DFT results

BeRbTe3Ti [P21/m, No. 11] by r²SCAN+rVV10 → transport spin polarization 100 %
AlTaTi [Pnma, No. 62] by DFT-r2SCAN → absolute value of the nuclear quadrupole coupling constant of tantalum 512 MHz, frequency of the uppermost Ta NQR line 108 MHz, principal EFG component Vzz at the Al site 1.53 ×10²¹ V/m², Al quadrupolar asymmetry parameter ηQ 0.43, absolute value of the nuclear quadrupole coupling constant of aluminum 5.42 MHz, frequency of the uppermost Al NQR line 1.57 MHz
AgCsSe3U [Cmcm, No. 63] by r²SCAN+rVV10 → unsigned on-site spin magnetic moment (U, w/ SOC) 1.89 μ_B, total ms (with SOC) 1.91 μB per formula unit
Cu2GaY2 [Cmmm, No. 65] by DFT-r2SCAN → bulk modulus 78 GPa